Q: What does r2SCAN+D3(BJ) give for PdNb2Se6 in C2/m (+1.5% biaxial strain in the (100) plane)?
A: The density of states within about 0.2 eV of the Fermi energy is 0.538 states/eV per atom, the elastic strain energy is 2.015 meV/atom and the direction-averaged in-plane stress σ$_{ip}$ (positive for tension) is 1.006 GPa.

Task: estimate the DFT-PBEsol result for Rb$_2$NbBr$_2$I$_4$ in No. 12 (under uniaxial strain of +1.5% in the [100] direction).
Answer: density of states within about 0.2 eV of the Fermi energy 0.988 states/eV per atom